Simulation summary

Compound & System & Method & Remark & Electric quadrupole coupling constant C_Q of the O-17 nucleus [MHz] \\
\hline
a-InGaZnO$_{4}$ obtained at a quenching rate of 3 K ps⁻¹ & O atom (bonded to 1 In, 1 Ga and 1 Zn at 1.83 to 2.10 Å), defect-free, quenched sample 8 & r2SCAN with semicore states & such values missed their lab check; a learned potential made the glass & 5.46 \\